Q: What does HSE06, on the structure from optB86b-vdW, of the electrons alone, at long wavelengths give for AlSiS3 (R-3)?
A: The HSE06 refractive index is 2.401 and the birefringence at the HSE06 level is 0.467.

Task: estimate the r2SCAN meta-GGA result for NiAu₂₆HgTl₁₄As₄P₂₄ (Pm).
Answer: calculated band gap 0.0 eV

Q: What does r2SCAN meta-GGA give for ZrNb₄O₈ (P6̄m2)?
A: The net magnetic moment μ is 0.0 μB/atom.

Task: estimate the r2SCAN meta-GGA result for Mo₄Cr₄Mn₄Si₂₃ (C2).
Answer: G 159 GPa and Young's modulus E 381 GPa